| Crystal | Space group | Functional | Result |
|---|---|---|---|
| SnZnMgSc | Pmmm, no. 47 | r2SCAN | ω$_p$ 5.11 eV; Fermi velocity v$_F$ (rms) 8.03 ×10⁵ m/s; ρ$_0$ × λ 15.5 ×10⁻¹⁶ Ω m²; min. plasma freq. 4.83 eV; ħω_p (max) 5.47 eV; ρ$_{0λ}$ along the best axis 13.2 ×10⁻¹⁶ Ω m² |
| Y4ZrPd15 | P4/mmm | r2SCAN | ω$_p$ 4.08 eV; Fermi velocity v$_F$ (rms) 6.48 ×10⁵ m/s; ρ$_0$ × λ 20.5 ×10⁻¹⁶ Ω m²; min. plasma freq. 4.05 eV; ħω_p (max) 4.12 eV; ρ$_{0λ}$ along the best axis 19.6 ×10⁻¹⁶ Ω m² |
| InZn$_4$Cu$_{15}$ | P4/mmm, no. 123 | r2SCAN | ω$_p$ 7.84 eV; Fermi velocity v$_F$ (rms) 10.2 ×10⁵ m/s; ρ$_0$ × λ 8.37 ×10⁻¹⁶ Ω m²; min. plasma freq. 7.48 eV; ħω_p (max) 8.01 eV; ρ$_{0λ}$ along the best axis 8.01 ×10⁻¹⁶ Ω m² |
| Ba2AlSb2 | Ibam | r2SCAN+rVV10 | ω$_p$ 2.28 eV; Fermi velocity v$_F$ (rms) 3.57 ×10⁵ m/s; ρ$_0$ × λ 36.5 ×10⁻¹⁶ Ω m²; min. plasma freq. 2.03 eV; ħω_p (max) 2.61 eV; ρ$_{0λ}$ along the best axis 34.2 ×10⁻¹⁶ Ω m² |
| Sr2NiCu3As4 | P-4m2 | r2SCAN | ω$_p$ 4.43 eV; Fermi velocity v$_F$ (rms) 5.43 ×10⁵ m/s; ρ$_0$ × λ 15.3 ×10⁻¹⁶ Ω m²; min. plasma freq. 2.63 eV; ħω_p (max) 5.10 eV; ρ$_{0λ}$ along the best axis 12.0 ×10⁻¹⁶ Ω m² |
| Cu$_3$GeSe$_2$S$_2$ | C2, no. 5 | r2SCAN | ω$_p$ 2.90 eV; Fermi velocity v$_F$ (rms) 3.28 ×10⁵ m/s; ρ$_0$ × λ 21.2 ×10⁻¹⁶ Ω m²; min. plasma freq. 2.86 eV; ħω_p (max) 2.92 eV; ρ$_{0λ}$ along the best axis 20.6 ×10⁻¹⁶ Ω m² |
| Zn$_5$AgPd$_6$ | Immm, no. 71 | r2SCAN | ω$_p$ 6.35 eV; Fermi velocity v$_F$ (rms) 10.5 ×10⁵ m/s; ρ$_0$ × λ 13.3 ×10⁻¹⁶ Ω m²; min. plasma freq. 5.37 eV; ħω_p (max) 7.62 eV; ρ$_{0λ}$ along the best axis 9.36 ×10⁻¹⁶ Ω m² |
| Al$_4$ZnPd$_3$Ca$_2$ | P$\bar{4}$m2, no. 115 | r2SCAN | ω$_p$ 5.35 eV; Fermi velocity v$_F$ (rms) 6.57 ×10⁵ m/s; ρ$_0$ × λ 11.9 ×10⁻¹⁶ Ω m²; min. plasma freq. 4.36 eV; ħω_p (max) 5.78 eV; ρ$_{0λ}$ along the best axis 9.96 ×10⁻¹⁶ Ω m² |
| AcCoSn2 | Cmcm | r2SCAN | ω$_p$ 1.64 eV; Fermi velocity v$_F$ (rms) 2.88 ×10⁵ m/s; ρ$_0$ × λ 62.2 ×10⁻¹⁶ Ω m²; min. plasma freq. 1.08 eV; ħω_p (max) 2.14 eV; ρ$_{0λ}$ along the best axis 39.6 ×10⁻¹⁶ Ω m² |
| Zn$_7$La$_4$Ge$_6$ | C2/m, no. 12 | r2SCAN | ω$_p$ 2.29 eV; Fermi velocity v$_F$ (rms) 3.48 ×10⁵ m/s; ρ$_0$ × λ 35.4 ×10⁻¹⁶ Ω m²; min. plasma freq. 1.77 eV; ħω_p (max) 2.67 eV; ρ$_{0λ}$ along the best axis 27.7 ×10⁻¹⁶ Ω m² |
| Ni$_8$Si$_2$As | C2/m, no. 12 | r2SCAN | ω$_p$ 3.98 eV; Fermi velocity v$_F$ (rms) 3.42 ×10⁵ m/s; ρ$_0$ × λ 11.4 ×10⁻¹⁶ Ω m²; min. plasma freq. 3.14 eV; ħω_p (max) 4.34 eV; ρ$_{0λ}$ along the best axis 9.57 ×10⁻¹⁶ Ω m² |
| IrRhTi$_2$ | Fm$\bar{3}$m, no. 225 | r2SCAN | ω$_p$ 4.19 eV; Fermi velocity v$_F$ (rms) 3.37 ×10⁵ m/s; ρ$_0$ × λ 10.4 ×10⁻¹⁶ Ω m² |
| Sn$_2$PtSrSi | I4mm, no. 107 | r2SCAN | ω$_p$ 4.04 eV; Fermi velocity v$_F$ (rms) 7.38 ×10⁵ m/s; ρ$_0$ × λ 23.3 ×10⁻¹⁶ Ω m²; min. plasma freq. 4.00 eV; ħω_p (max) 4.06 eV; ρ$_{0λ}$ along the best axis 21.2 ×10⁻¹⁶ Ω m² |
| RhMg$_2$Si | P6$_3$/mmc, no. 194 | r2SCAN | ω$_p$ 5.27 eV; Fermi velocity v$_F$ (rms) 9.85 ×10⁵ m/s; ρ$_0$ × λ 18.3 ×10⁻¹⁶ Ω m²; min. plasma freq. 1.18 eV; ħω_p (max) 6.40 eV; ρ$_{0λ}$ along the best axis 12.5 ×10⁻¹⁶ Ω m² |
| Sr2IrZn | Amm2 | r2SCAN | ω$_p$ 3.42 eV; Fermi velocity v$_F$ (rms) 5.43 ×10⁵ m/s; ρ$_0$ × λ 23.8 ×10⁻¹⁶ Ω m²; min. plasma freq. 2.46 eV; ħω_p (max) 4.39 eV; ρ$_{0λ}$ along the best axis 15.2 ×10⁻¹⁶ Ω m² |
| NiV$_3$Nb$_2$ | P6$_3$/mmc, no. 194 | r2SCAN | ω$_p$ 3.26 eV; Fermi velocity v$_F$ (rms) 2.24 ×10⁵ m/s; ρ$_0$ × λ 11.5 ×10⁻¹⁶ Ω m²; min. plasma freq. 3.06 eV; ħω_p (max) 3.64 eV; ρ$_{0λ}$ along the best axis 9.64 ×10⁻¹⁶ Ω m² |